Within r²SCAN+rVV10, Li8HgCd3S8 [Cmm2] is found to have a shear modulus of 23 GPa and an E-modulus of 60 GPa.
Ni2CoB [Pnma] was studied in r²SCAN, where its shear modulus equals 88 GPa and its E-modulus equals 236 GPa.
Within r²SCAN, BaIrZn [P63/mmc] is found to have a shear modulus of 25 GPa and an E-modulus of 66 GPa.
Within r²SCAN+rVV10, Y2CsTe3 [P-6m2] is found to have a shear modulus of 21 GPa and an E-modulus of 52 GPa.
Within r²SCAN, Ti3Y2O9 [Pnma] is found to have a shear modulus of 70 GPa and an E-modulus of 181 GPa.
Sc6Os6InGa16 [Fm-3m] was studied in r²SCAN, where its shear modulus equals 66 GPa and its E-modulus equals 169 GPa.
In4HgMgSe8 [R3m] was studied in r²SCAN+rVV10, where its shear modulus equals 19 GPa and its E-modulus equals 52 GPa.
Within r²SCAN+rVV10, PdBi2 [I4/mmm] is found to have a shear modulus of 16.6 GPa and an E-modulus of 45.7 GPa.